## AlGaPAs in #26, at 1.5 GPa
HSE06@PBE results
calculated minimum direct band gap: 2.040 eV

## RhCuAl in #156, at 9 GPa
MACE-MPA-0 (machine-learned potential) results
volume per atom: 12.9 Å³/atom

## YbMg2SbBi in #156, -0.75% uniaxial strain along [0001]
DFT-PBE results
remark: doubtful
cell length c: 7.548 angstrom
maximum first-shell Mg–neighbour separation r_max: 3.365 angstrom

## bixbyite In2O3
DFT-PBE results
calculated minimum direct band gap: 0.918 eV
experiment: band gap 2.8 eV (cubic, direct)